NbGe [Immm], +0.75% uniaxial strain along [100] by PBEsol -> electronic DOS in a window of about ±0.2 eV centered on the Fermi energy 0.304 states/eV per atom, avg. Fermi velocity vF 3.191 10⁵ m/s, energy relative to the unstrained structure 0.280 meV/atom, tension-positive uniaxial stress 0.960 GPa
TiZnCd2In3 [C2/m] by SOGGA -> electronic DOS in a window of about ±0.2 eV centered on the Fermi energy 0.376 states/eV per atom
tetragonal CdGa₂ [I4/mmm] by HSE06 (remark: doubtful: it relaxed to a cell whose proportions differ from the given one's by over 8%) -> electronic DOS in a window of about ±0.2 eV centered on the Fermi energy 0.358 states/eV per atom, avg. Fermi velocity vF 13.25 10⁵ m/s
tetragonal Fe₂GeMn₄Si [P4̄m2] by TM (remark: doubtful) -> electronic DOS in a window of about ±0.2 eV centered on the Fermi energy 0.356 states/eV per atom, DOS spin polarization near EF 79.38 %, max. atomic spin moment ms 2.381 Bohr magnetons
orthorhombic Mn₇Ni [Pmmm], +4.5% biaxial strain in the (001) plane, other dimensions held by r2SCAN (remark: doubtful: the cells may be in different spin or electronic states, so their differences needn't come from the stated change) -> electronic DOS in a window of about ±0.2 eV centered on the Fermi energy 0.886 states/eV per atom, DOS spin polarization near EF 11.76 %, max. atomic spin moment ms 3.167 Bohr magnetons
cubic BiOSc₃ [Pm3̄m] by PBEsol -> electronic DOS in a window of about ±0.2 eV centered on the Fermi energy 1.119 states/eV per atom
cubic In₃La [Pm3̄m] by WC (remark: doubtful) -> electronic DOS in a window of about ±0.2 eV centered on the Fermi energy 0.588 states/eV per atom, avg. Fermi velocity vF 4.716 10⁵ m/s
rhombohedral CoCrF₆ [R3̄] by r2SCAN (remark: doubtful: the run may have ended in a false, metastable or unconverged electronic or spin state) -> electronic DOS in a window of about ±0.2 eV centered on the Fermi energy 0.640 states/eV per atom, DOS spin polarization near EF -100 %